According to PBEsol, CsRbOsO4 in I-4, No. 82 has a theoretical smallest direct gap of 1.584 eV.
At the r²SCAN+rVV10 level, InSbTe2 in P21/m, No. 11 shows a bulk modulus of 35 GPa.
According to PBEsol, Ru substituting for Mn in a sheet of Mn2NiO8 (1 in 6) (remark: doubtful) has a work function of 7.38 eV.
According to HSE06, TiTaNi2Si4 in Pmm2, No. 25 has a theoretical band gap of 0.00 eV.